First-principles data

DFT (PBEsol) predicts that PtCoO2 (space group R-3m) has a ΔHf of -0.94 eV per atom.
rev-vdW-DF2 predicts that LaRhBN (space group P4/nmm) has a ΔHf of -1.22 eV per atom.
r2SCAN meta-GGA predicts that K2NbCl2Br4 (space group C2/m) has an electronic density of states near the Fermi level (within about 0.4 eV) of 0.768 states/eV per atom.
r2SCAN meta-GGA gives Mn2Fe4SiGe (space group P4/mmm) (1 + 1 superlattice) a net spin moment of 1.83 Bohr magnetons per atom.
SG4 gives Pd4Ag2AlGa (space group Pmmm) (1 + 1 superlattice) an electronic density of states near the Fermi level (within about 0.4 eV) of 0.298 states/eV per atom.
r2SCAN meta-GGA predicts that BaLiAs (space group Cmcm) has a me* of 0.26 mₑ.
DFT (PBEsol) predicts that Rb2Zn2AsP (space group P-6m2) (1 + 1 superlattice) has a ΔHf of -0.41 eV per atom.
r2SCAN meta-GGA gives SbNbO4 (space group Cmc21) a D_calc of 5.551 g/cm³, an average nearest-neighbor distance ⟨dNN⟩ of 1.949 Å, a lattice constant a of 3.929 Å, a lattice parameter b of 14.70 Å, a c-axis lattice parameter of 5.774 Å and a Sb–neighbour distance averaged over the 7 closest atoms of 2.519 Å. As measured, SbNbO4 (stibiocolumbite, Pna21) has a density of 5.68 g/cm³.